[r2SCAN+U] Li4Mo5O10 (C2): formation energy from the elements = -2.01 eV per atom
[DFT-r2SCAN] SrCaCu (Pnma): net spin moment = 0.00 μB/atom
[DFT-HSE06] intermetallic Ti5Co8Be3 (Pm-3m, #221): calculated E_gap = 0.00 eV
[r2SCANh] PbCuO2Br (Cmcm, #63): mean atomic volume = 19.0 Å^3/atom